PET-OMat-S (machine-learned potential) gives Hf2RuAl3 [P63/mmc] (+3.6% uniaxial strain along [11-20]) a volume per atom of 17.1 Å^3/atom.
PET-OMat-S (machine-learned potential) predicts that tetragonal YNbGe [I4/mmm] has a ΔE_f of -0.65 eV atom⁻¹.
DFT (r2SCAN) gives rhombohedral AgPt₇ [R3̄m] (at 7.5 GPa) a volume per atom of 15.1 Å^3/atom.
hybrid DFT (HSE06) gives NaBeP [P63/mmc] a calculated direct band gap of 2.575 eV.
HISS gives MnSiN2 [P63/mmc] (on the lattice of MnCN2) an electronic density of states near the Fermi level (within about 0.2 eV) of 0.147 states/eV per atom and a maximum local spin moment of 4.233 μB.
DFT (r2SCAN) predicts that Nb3B2 [P4/mbm] (+2.4% biaxial strain in the (001) plane, other dimensions held) has a ⟨d_NN⟩ of 2.267 Å, a shortest Nb–neighbor distance in the first coordination shell of 2.483 Å and a maximum first-shell Nb–neighbour separation r_max of 2.859 Å.
hybrid DFT (HSE06) predicts that orthorhombic W₂Ru₅Al [Amm2] has a volume per atom of 13.9 Å^3/atom.
PET-OMat-S (machine-learned potential) predicts that orthorhombic Zr₂BC [Cmcm] (fixed Zr₂BN cell) has a K_0 of 218 GPa.